Computed values

| formula | space group | method | remark | mixing enthalpy with respect to P4/mmm ScZrNi2 and P4/mmm ScHfNi2 [meV atom⁻¹] |
|---|---|---|---|---|
| Sc-Hf-Zr-Ni compound Sc3Hf2ZrNi6 | #12 | r2SCAN | doubtful: the cell and its end members may not have kept one structure | 0.105 |